DFT results

compound, symmetry, system, theory, remark, result
gaseous SiMe3(OMe), -, name: methoxytrimethylsilane, CCSD(T)//ωB97X-D3(BJ), not checked against measurements, ionization energy without geometry relaxation 10.02 eV; IE_ad 9.30 eV
amorphous InGaZnO4, -, "Zn atom (bonded to 4 O; 3.84 Å from the defect) at interstitial H (charge +1; as a hydroxyl; nearest metals Zn at 2.5 Å, Zn at 2.5 Å, In at 2.6 Å, Zn at 2.7 Å and Ga at 3.1 Å)", LAK on r2SCAN geometries, such values missed their lab check; a learned potential made the glass; includes a lasting rearrangement of the glass, electric quadrupole interaction constant C_Q(⁶⁷Zn) 23.2 MHz
interstitial H in amorphous In-Ga-Zn oxide (In:Ga:Zn = 2:1:2), -, "mean over sites, Fermi level at the conduction band minimum, against ½H2", HSE06 (relaxed in HSE06), "a learned potential made the glass; not checked against measurements; some of its traps are shallow in r2SCAN, and may ionise in a larger cell", "E_form, charge state -1 0.59 eV"
SiCl3 on the Si-terminated tetragonal MoSi2(112) surface at an initial O coverage of 12.1 atoms/nm², -, supercell area of 1.24 nm², RPBE//rev-vdW-DF2, the same calculation in rev-vdW-DF2 missed its lab check on clean surfaces; the surface itself rearranges; the layer rearranges into a lower form than its reference; an adsorbed state may be short-lived; may include a further rebuilding of the surface, adsorption energy relative to that on the clean surface (positive = destabilized) 0.86 eV
single gas-phase pair of neutral Ti and Lu atoms, -, "lowest-energy state found, classical scattering from the repulsive branch, as a function of c.m. collision energy", scalar-relativistic r2SCAN, not checked against measurements, diffusion cross section at 100 eV 3.99 Å²; diffusion cross section at 300 eV 2.54 Å²; diffusion cross section at 1000 eV 1.44 Å²; diffusion cross section at 3000 eV 0.769 Å²
Co (cobalt metal), "P6_3/mmc, #194", "unsupported (0001) film with a thickness of 0.4 nm, made, 2 ML thick", RPBE on rescaled PBEsol geometries, -, highest atom-resolved magnetic moment 1.74 μB; sum of local magnetic moments per 2-atom cell 3.48 μB
Si(111)-Cl surface with 10.4 nm⁻² of additional adsorbed Cl on top of one Cl per top Si atom, -, 1.15 nm² supercell, HSE06//r2SCAN+rVV10, "a rebuilt layer, which a real surface needn't reach; r2SCAN+rVV10 missed its lab check on level shifts", highest occupied energy level in the top half of the slab with respect to vacuum -6.50 eV; conduction band minimum of the slab's upper half relative to vacuum -4.88 eV
zinc-blende AlAs, F-43m, Ir on Al's site, DFT-HSE06, -, lowest thermodynamically stable charge state -1 e
ZrN (zirconium mononitride), "Fm-3m, #225", Al_N, DFT-r2SCAN, not checked against measurements, solution energy of Al relative to bulk Al and N2 8.16 eV
an isolated pair of neutral Ca and Te atoms, -, "lowest electronic state found, relative to the separate atoms", scalar-relativistic r2SCAN, not checked against measurements, interatomic potential at 0.6 Å 1035.1 eV; interatomic potential at 0.7 Å 614.7 eV; interatomic potential at 0.8 Å 390.0 eV; interatomic potential at 0.9 Å 259.2 eV; interatomic potential at 1 Å 177.1 eV; interatomic potential at 1.1 Å 122.0 eV
uncovered (111) face of iridium, -, "surface Ir atom (bonded to H and 9 Ir, and to Se of the adsorbate; 0.1 Å above the adsorbate-free surface's top heavy atom) beside reacted H2Se (split into Se (on Ir) and 2 × H (on Ir)), adsorption density 0.98 nm⁻²", RPBE ΔSCF on r2SCAN+rVV10 geometries, "its lab check passed, but had no case like this; other products may be lower", "Ir 4f7/2 binding energy (referenced to the Fermi level, calibrated to one measured line) 60.55 eV; Ir 4f7/2 chemical shift referenced to the substrate's own Ir 4f7/2 line -0.25 eV"
RuAl, Pm-3m, "randomly placed W atoms on Al sites, 2.8 per 100 lattice sites, or 6% of the Al sites", r2SCAN on PBEsol geometries, -, approx. Ru share of PDOS(EF) 99 %; approx. Al share of PDOS(EF) 0.0 %; approx. W share of PDOS(EF) 1 %
α-quartz silicon dioxide, "P3_221, #154", "(P_Si + C_Si) complex, charge 0, spin 1/2, about C1 symmetry, nucleus: O with 2 Si at 1.60 Å, 2.89 Å from the atom with the most spin", PBEsol on HSE06 geometries, this charge is never the stable one, isotropic part of the ¹⁷O hyperfine tensor -24.0 MHz; ¹⁷O anisotropic HFCC A_aniso (A∥ = A_iso + 2A_aniso) -2.77 MHz; eQV_zz/h at the ¹⁷O nucleus -5.25 MHz; Voronoi atomic spin population ρ 0.030 electrons
hydroxylated m-HfO2(-111) with terminal and bridging OH coverages of 2.3 and 2.3 nm⁻², -, "Hf atom (in C9H17HfN2O3; bonded to 2 N and 3 C, and to 2 O of the surface) of the adsorbed product of the step O-Hf(C5H5)(NMe2)2* + O3 → O-Hf(NMe2)2(C5H5O3)* (earlier: HfCp(NMe2)3 binds at O-H and loses NMe2 as HNMe2), adsorption density 0.76 nm⁻²", HSE06 ΔSCF on r2SCAN+rVV10 geometries, not checked against measurements; the product may have lower forms; less sure for a transition metal in a compound, Hf 4f7/2 BE shift vs. Hf bound to 3 N and 5 C in CpHf(NMe2)3 vapor 0.36 eV
the gas-phase dissociative electron attachment e⁻ + AcOtBu → CH3C(O)OC(CH3)2 + CH3⁻, -, parent molecule: tert-butyl acetate, ωB97M-V//ωB97X-D3(BJ), not checked against measurements, thermodynamic threshold energy at 0 K 3.69 eV
"amorphous WO3 with an OH density of 4.1 nm⁻², as a model of native W oxide", -, "reaction C4H9S* + H2 → BuSH + H* at a full inhibitor layer of butanethiol (bound by BuSH + OH* → C4H9S* + H2O; 4.1 per nm²), surface cell area 1.46 nm²", optB88-vdW//r2SCAN+rVV10, r2SCAN+rVV10 missed its lab check on layers' densities and losses; one patch of a glass that a learned potential made, "apparent barrier (transition state vs. separated reactants) 1.45 eV; largest barrier from a minimum on the path itself 1.46 eV; E(adsorbed products) − E(separated reactants) 0.81 eV; reaction energy to the fully separated products, referenced to the separated reactants 1.53 eV; E_des of the gaseous product 0.72 eV"
a-InGaZnO (In:Ga:Zn = 5:1:3), -, "O atom (neighbours Ga at 1.85 Å (which has 4 O), Zn at 1.97 Å (4 O), In at 2.11 Å (5 O), Zn at 2.46 Å (3 O); 3.19 Å from the defect) at an O vacancy (charge 0; the missing O was bonded to 2 In and 2 Zn; nearest metals Zn at 1.7 Å, Zn at 1.8 Å, In at 2.4 Å, In at 2.7 Å and Zn at 2.7 Å)", DFT-r2SCAN, such values missed their lab check; a learned potential made the glass, C_Q(¹⁷O) 4.38 MHz; asymmetry parameter of the nuclear quadrupole interaction 0.21
TiSi, Pnma, 0.2 at.% excess Si, PBEsol + transition-state theory with r2SCAN vibrations, the same calculation in r2SCAN missed its lab check on diffusion in compounds; leaves out a mechanism that could be faster; a lower path may exist, "Ea(Df.u., ∥ b, 300 °C) for net transport of whole formula units, non-tracer 3.80 eV; log10[Df.u. (cm² s⁻¹)] for net mass transport, not tracer diffusion, at 100 °C, ∥ b -54.2; log10[Df.u. (cm² s⁻¹)] for net mass transport, not tracer diffusion, at 300 °C, ∥ b -36.4; log10[Df.u. (cm² s⁻¹)] for net mass transport, not tracer diffusion, at 400 °C, ∥ b -31.4"
Si3N4(0001) (β phase) covered by NH2 at 6.0 per nm² and NH at 6.0 per nm², -, "etch step (*N)Si(OH)3 + HF(g) → *NH + SiF(OH)3(g) (HF breaking the last Si-N back bond; once the site has reacted with 2 H2O), 1.50 nm² supercell", r2SCAN+rVV10, -, "zero-point correction to the activation barrier from the adsorbed state 0.06 eV; zero-point vibrational energy correction to the TS energy, with separated reactants as the zero of energy 0.10 eV; zero-point correction to the adsorption energy before reaction 0.04 eV; change in zero-point energy from the separated reactants to the separated products 0.05 eV"
AlH(CH3)2Cl(a) → AlH(CH3)2(a) + Cl(a) on the Al-terminated (110) face of Al3Ti, -, -, optB88-vdW//rev-vdW-DF2, the same calculation in rev-vdW-DF2 missed its lab check, transition-state energy relative to the adsorbed reactant 0.24 eV
"AlN(0001), with NH2 on three in four of the top Al atoms and NH3 on the rest", -, "reaction N-H* + Mo(cht)(CO)3 → N-Mo(CO)3(cht·H)* (Mo(cht)(CO)3 = tricarbonyl(cycloheptatriene)molybdenum), 1.00 nm² cell, gas at 10 Pa", transition-state theory on HSE06-D3(BJ)//r2SCAN+rVV10, "r2SCAN+rVV10 missed its lab check on sticking probabilities; the polar slab has an unscreened field; the product can fall back, so it assumes a further step that takes 1 s; with estimated vibrations", "log10 of the net turnover frequency in s⁻¹ at 150 °C, neglecting competing reactions -28.9; log10 of the net turnover frequency in s⁻¹ at 250 °C, neglecting competing reactions -26.0; log10 of the net turnover frequency in s⁻¹ at 350 °C, neglecting competing reactions -24.1; log10 of the net turnover frequency in s⁻¹ at 450 °C, neglecting competing reactions -22.7"
amorphous In2O3, -, "In atom (bonded to 6 O; 3.55 Å from the defect) at an O vacancy holding one H (charge -1; as H on metal; the missing O was bonded to 3 In; nearest metals In at 1.8 Å, In at 1.9 Å, In at 2.2 Å, In at 3.5 Å and In at 3.5 Å)", HSE06 on r2SCAN geometries, "such values missed their lab check, which had only other elements; a learned potential made the glass; it may ionize in a larger cell; metals trap two of the electrons, and in HSE06 such forms are almost never as stable as charge +1", ¹¹⁵In quadrupolar coupling constant C_Q 211 MHz
F-loss channel forming RhO⁻ in DEA to gaseous RhOF, -, -, r2SCAN-D4//ωB97X-D3(BJ), not checked against measurements, thermodynamic threshold energy at 0 K 2.62 eV
gaseous Ni(CO)2(NCMe)⁺, -, "doublet, cation of: (acetonitrile)dicarbonylnickel", ωB97X-D3(BJ), -, zero-point energy 1.704 eV
unsupported 2-cation-layer Hf0.5Zr0.5O2 (001) slab cleaved from the centrosymmetric orthorhombic Pbcn phase, -, "Miller indices referred to a 5.0 × 5.7 × 5.2 Å cell, alternating Hf and Zr planes, clean surface", one-shot HSE06 on r2SCAN+rVV10 orbitals and geometries, "not checked against measurements; the film left that phase as it relaxed, and what it became depends on the search; the k-mesh can miss a band edge", VBM depth below the mean vacuum level of the two faces 7.86 eV; electron affinity χ (two-surface average) 1.96 eV; computed band-gap energy (counting any surface states) 5.89 eV
amorphous TiO2 with 4.1 OH per nm², -, "reaction O-[C3H9Si]* + MoO2Cl2 → O-MoOCl2(O[C3H9Si])* at a full inhibitor layer of (dimethylamino)trimethylsilane (bound by SiMe3(NMe2) + H* → SiC3H9* + C2H7N; 3.4 per nm²), 1.46 nm² cell, gas at 10 Pa", transition-state theory on ωB97M-V//r2SCAN+rVV10, not checked against measurements; one patch of a glass that a learned potential made; with estimated vibrations, "Arrhenius activation energy referenced to the adsorbed state at 400 °C 1.28 eV; lg(k/s⁻¹) for the reaction starting from the adsorbed state, 400 °C 2.1; log10 of the reverse rate constant in s⁻¹ at 400 °C 2.8; log10 of the forward turnover frequency in s⁻¹ at 400 °C, neglecting the reverse reaction -7.6"
octafluorocyclobutane adsorbed on a free monolayer of MoS2, -, "coverage 0.72 × 10¹⁴ cm⁻², molecular state", r2SCAN+rVV10, -, "substrate deformation energy E_def,sub 0.00 eV; adsorbate deformation energy 0.00 eV; interaction energy of adsorbate and substrate frozen in their adsorbed geometries -0.34 eV; E_ads,nl (nonlocal dispersion part of the adsorption energy) -0.27 eV"
monoclinic gallia, -, "Se_O, charge 0, on the O site with 3 Ga at 1.84 to 1.94 Å, atom: Ga with 3 O at 1.82 to 1.85 Å and 1 Se at 2.27 Å, 2.3 Å from the defect", HSE06 ΔSCF on r2SCAN geometries, "such values missed their lab check, which had only other elements", Ga 2p XPS chemical shift vs. the equivalent site in the defect-free crystal 0.06 eV; Ga 2p binding energy minus its site-averaged value in the defect-free lattice 0.11 eV
reaction W(cyclo[CCHCHCHCHCH])(C6H6)* → W(C6H6)* + cyclo[CCHCHCHCHCH]* on Si-terminated tetragonal WSi2(112), -, -, r2SCAN+rVV10//rev-vdW-DF2, this method puts whole depositions too far uphill, "reaction energy relative to isolated adsorbed species, without coadsorbate interactions -1.85 eV"
hydrogen-terminated germanium (111) with one hydrogen atom on every surface atom, -, "band of the bend of GeH bonded to three Ge (2 modes per cell) at the reacting site before the step Ge-H* + HfCl4 → Ge-HfCl3* + HCl, 1.2 nm² surface cell", r2SCAN+rVV10, "not checked against measurements; this method's intensities are noisy on Si and Ge, and weak ones by twofold or more", IIR per cell (E ⊥ surface) 0.0 km/mol
gaseous Si(vinyl)F3, -, name: trifluoro(vinyl)silane, r2SCAN-D4//ωB97X-D3(BJ), not checked against measurements; the ion is at best metastable; a dipole-bound anion wouldn't show in this basis, adiabatic electron affinity 0.06 eV
"TiN(111), with a full layer of O in the places of the next N, after adsorbing 6.5 Cl per nm²", -, 0.93 nm² supercell, r2SCAN+rVV10, "a rebuilt layer, which a real surface needn't reach", mean QTAIM (Bader) atomic charge of added Cl bonded to 1 Ti -0.51 e; ⟨d(Cl–Ti)⟩ for added Cl bonded to 1 Ti 2.196 Å